First-principles data

TiN/o-Hf$_{0.5}$Zr$_{0.5}$O$_2$/TiN stack in short circuit ((001)-oriented Pca2_1 film, Ti-terminated (111) electrodes), 8 cation planes thick, ordered alloy, rock-salt TiN strained to fit the film, abrupt single-domain model, polarization counted from cubic fluorite, polarized from bottom to top, with one added O atom between cation planes 4 and 5 from the bottom, one per 79 Å², neutral cell by RPBE on r2SCAN+rVV10 geometries (remark: not checked against measurements; the added atom left the layer that it was put in; the film became distorted at an interface) → uncorrected formation energy of the extra O referenced to O$_2$ at 0 K -3.90 eV